First-principles data

At the TASK level, an Si₂=O• centre in place of the Si₂=N• dangling bond near the interface of Si3N4 on the polar faces of Al0.25Ga0.75N (1.8 Å into amorphous Si3N4 from interface 2 (N face, (000-1), of Al0.25Ga0.75N)) (remark: one site in one model; one charge is only metastable; a nearby site is lower; a lower state of another sort isn't counted; the same calculation in HSE06 missed its lab check) shows a transition level above valence band of Al0.25Ga0.75N (0/-1) of 5.03 eV.
According to HISS, an Al vacancy near the SiO2/polar-Al0.25Ga0.75N interfaces (in Al0.25Ga0.75N, 3.9 Å from interface 2 (Al0.25Ga0.75N (000-1), N face, against SiO2), 4 N neighbours) (remark: one site in one model; not converged with the cell's size; the same calculation in HSE06 missed its lab check) has a transition level above valence band of Al0.25Ga0.75N (0/-2) of 2.11 eV.